Simulation summary

crystal; symmetry; system; functional; result; experimental value
(001)-oriented Be₈C₃MgN₂ surface; I4̄m2; -; r2SCAN; surface energy γ 2.29 J/m^2; -
(101̄1)-oriented Mn₂ScTi₄ surface; R3̄m; -; r2SCAN; work function 3.25 eV; -
La₂MnN₂; I4/mmm; -; r2SCAN; magnetization μ_0M (r2SCAN) 0.00 T; -
GeSc₆; P3̄1m; -; r2SCAN; "site magnetic moment (max.) 0.17 Bohr magnetons; saturation magnetization 0.00 T; magnitude of the spin polarization at the Fermi level 0.00 %; min(E_non-FM) − E_FM -24 meV per magnetic atom"; -
As₂Li₂Mg; R3̄m; -; r2SCAN+rVV10; first-step gravimetric O₂ capacity 8.5 %; -
Na5PI2; R-3m; -; r2SCAN; K_0 16 GPa; -
BaMn₃Se₄; Cmcm; -; r2SCAN; average volume per atom 24.2 Å^3/atom; -
Ga₂S₈V₅; P1; -; r2SCAN; "ρ 4.02 g/cc; decomposition energy ΔE_d (compound minus competing phases) 84 meV atom⁻¹; cohesive energy 4.60 eV per atom; total density of states (TDOS) at E_F 0.05 per eV per atom"; -
AlB2-type B₂Cr; -; j: 0.53, double counting: fixed, bands: r2scan, kelvin: 600; r2SCAN+DMFT at 600 K with J = 0.53 eV and a fixed double counting; share of the density of states projected onto magnetic ions at the poorer gap edge in dynamical mean-field theory (0 if there is no gap or a wide band sets it) 0.00 %; -
S₃Ti₂; Pbcn; no spin; r2SCAN+rVV10; "ρ 3.62 g/cc; cohesive energy 5.32 eV per atom; total density of states (TDOS) at E_F 0.154 per eV per atom"; S3Ti2 (phase not stated): density 3.71 g/cm³
Nb12Mn3Fe; Fm-3; -; r2SCAN; K_0 162 GPa; -
jagüéite (Cu₂Pd₃Se₄); -; -; r2SCAN; "ρ 7.91 g/cc; cohesive energy 3.64 eV per atom; total density of states (TDOS) at E_F 0.149 per eV per atom"; density 8.02 g/cm³ (jagueite, natural, slightly Ag-bearing, X-ray density)
MgTa2N4; P-3m1; -; r2SCAN; E_f -1.17 eV per atom; -
Sr2Ni2CoFeN4; P-1; -; r2SCAN; "ρ 5.05 g/cc; cohesive energy 4.51 eV per atom; total density of states (TDOS) at E_F 0.256 per eV per atom"; -
(110)-oriented BeCo₂ surface; I4/mcm; -; PBEsol; surface energy γ 3.07 J/m^2; -
SmGdCrNiSi4; Pmmn; (105) surface; r2SCAN; surface energy γ 1.44 J/m^2; -
Co₃SiTa₂; P6₃/mmc; double counting: fixed, bands: pbesol, kelvin: 600; PBEsol+DMFT at 600 K with a fixed double counting, paramagnetic; "band gap of the paramagnetic state from DMFT 0.0 eV; mass renormalisation factor within DMFT 1.20; Sommerfeld parameter γ per f.u. in dynamical mean-field theory (DMFT) 17.5 mJ/(mol K²); largest long-lived local moment of the paramagnet along a single axis from dynamical mean-field theory 0.14 Bohr magnetons; largest single-axis instantaneous local moment from dynamical mean-field theory 1.44 Bohr magnetons"; -
InO₄Re; I4₁md; -; HSE06; theoretical electronic band gap 0.22 eV; -
GaLaMg₂O₅; P1̄; -; r2SCAN+rVV10; E_f -2.97 eV per atom; -
AuBGe₂O₆; P1̄; -; r2SCAN; average volume per atom 11.2 Å^3/atom; -
CuSnTi₂; P4/mmm; -; r2SCAN; E_f -0.28 eV per atom; -
SiP2O7; P-1; -; r2SCAN; theoretical electronic band gap 6.64 eV; -
MnNb₄Te₄; P4/m; double counting: fixed, bands: r2scan, kelvin: 600; r2SCAN+DMFT at 600 K with a fixed double counting, paramagnetic; "band gap of the paramagnetic state from DMFT 0.0 eV; mass renormalisation factor within DMFT 1.38; Sommerfeld parameter γ per f.u. in dynamical mean-field theory (DMFT) 22.0 mJ/(mol K²); largest long-lived local moment of the paramagnet along a single axis from dynamical mean-field theory 0.68 Bohr magnetons; largest single-axis instantaneous local moment from dynamical mean-field theory 2.05 Bohr magnetons"; -
ThSb; Fm-3m; -; RPA on RPBE's orbitals, for r2SCAN+rVV10's lowest face; E_surf (RPA) 0.78 J/m^2; -
CCrMoTa; P4/nmm; -; r2SCAN; site magnetic moment (max.) 2.92 Bohr magnetons; -
As₂BrHMn₄; P4̄m2; -; r2SCAN; K_0 47 GPa; -
MgZrTe3; C2/m; -; r2SCAN+rVV10; "ρ 5.15 g/cc; decomposition energy ΔE_d (compound minus competing phases) 180 meV atom⁻¹; cohesive energy 3.93 eV per atom; total density of states (TDOS) at E_F 0.07 per eV per atom"; -
Ba₄Ge₂₉Zn₅; F4̄3m; -; r2SCAN; E_f -0.15 eV per atom; -
Sn3Se7; C2/m; -; r2SCAN+rVV10; "ρ 5.52 g/cc; decomposition energy ΔE_d (compound minus competing phases) 25 meV atom⁻¹; cohesive energy 3.31 eV per atom"; -
(001)-oriented Ni₂TaTe₂ surface; Pnma; no spin; r2SCAN+rVV10; surface energy γ 0.19 J/m^2; -
Li₄Nb₂Ni₃O₁₆Pd₃; Cm; -; r2SCAN+DMFT at 600 K; share of the density of states projected onto magnetic ions at the poorer gap edge in dynamical mean-field theory (0 if there is no gap or a wide band sets it) 0.00 %; -
HfO₆SnZr; P1̄; -; r2SCAN+rVV10; E_f -3.15 eV per atom; -